Computed values

With r²SCAN with semicore states, we obtain for an In atom (bonded to 5 O at 2.09 to 2.25 Å) in In-Zn-O in the amorphous phase (In:Zn at. ratio 2:1) (no defects, quench #6) (remark: such values missed their lab check, which had only other elements; a learned potential made the glass) a ¹¹⁵In quadrupolar coupling constant C_Q of -230 MHz.